According to HSE06, model 2 of the a-SiO2/a-InGaZnO4 interface with a nearby O vacancy and added N (0.5 Å into the a-SiO2 from interface 2) (remark: one site in one model) has a M_tot (spin) for charge state +3 of 0.00 Bohr magnetons and a partial charge of the nitrogen atom from intrinsic atomic orbitals, charge state +3 of -0.20 e.